Calculated properties

We ran DFT (r2SCAN) on a neutral Ge vacancy (site 11 of 12) in SnGe₁₂Si₃ in P3m1 (64-atom cell) and found that its calculated E_LUMO − E_HOMO is 0.000 eV.
When substitutional Y on the Sc site in Sc₂S₂Se in Immm (1 in 18) is calculated with DFT (PBEsol), the substitution energy E_sub is -0.27 eV.
When Y₅Ag in P4/mmm is calculated with MACE-MPA-0 (machine-learned potential) (remark: without LO-TO splitting), the highest-frequency Γ mode without LO–TO splitting is 126 cm⁻¹.
When Hf₂WSi₂(101) in P4/mbm (13.0 Å film) is calculated with hybrid DFT (HSE06), the calculated band gap is 0.00 eV.